Simulation summary

Task: estimate the HSE result for a Ti<sub>i</sub> center in GaAs (charge +2, spin 1, about C3v symmetry, nucleus: As with 4 Ga at 2.48 to 2.52 Å and 1 Ti at 2.87 Å, 2.87 Å from the atom with the most spin, mean of 3 alike) (remark: the isotropic part lacks core polarization; in a test radical the isotropic part was over 25% off the all-electron value).
Answer: smallest-magnitude principal value of the ⁷⁵As hyperfine tensor -4.59 MHz, principal HFCC A(⁷⁵As), intermediate in magnitude -9.24 MHz and largest-magnitude principal value of the ⁷⁵As hyperfine tensor 25.3 MHz